ruthenium monosilicide (RuSi) (#62) by r²SCAN => density ρ 7.986 g cm⁻³, average distance from each atom to its closest neighbor 2.437 Å, unit-cell parameter a 5.734 Å, cell length b 2.963 Å, lattice constant c 6.323 Å, shortest interatomic distance involving Ru 2.437 Å [observed: RuSi (FeSi type, P213): density = 8.25 g/cm³]
NaHfZrN3 (#12) by r2SCAN+D3(BJ)-ATM (remark: doubtful) => electron effective mass 0.72 m_e
indium sulphide (In2S3) (#15) by r²SCAN => frequency of the lowest Γ-point optical mode (negative values denote imaginary frequencies) 27.57 cm⁻¹
strontium metasilicate (SrSiO3) (#221) by r2SCAN+D4 => theoretical electronic band gap 3.87 eV
Sc3TiN4 (Cmmm) by HSE06 => Debye temperature from elastic wave velocities 949.8 K
ScTi3 (#63) by r2SCAN+SOC => electronic density of states near the Fermi level (within about 0.2 eV) 0.823 states/eV per atom
Pt5Pd3 (#166) by MS0 => ΔEf -0.04 eV/atom
Hf2Nb2CN3 (#99) by HSE06 => theoretical electronic band gap 0.00 eV
CsRbAu2Cl2F4 (#8) by HSEsol+SOC (remark: without LO-TO splitting) => ω_max(Γ) 613 cm⁻¹
AlInWO6 (P312), +2% biaxial strain in the (10-10) plane, other dimensions held by PBE0 => theoretical direct gap Eg,dir 4.500 eV
AgCuAl2O4 (#187), -1% biaxial strain in the (0001) plane by r²SCAN => strain energy per atom 2.810 meV atom⁻¹, ⟨σ∥⟩ (tension positive) -4.053 GPa
KTlH2Br4 (I422) by PET-MAD-S 1.6 (machine-learned potential) (remark: without LO-TO splitting) => ω_max(Γ) 794 cm⁻¹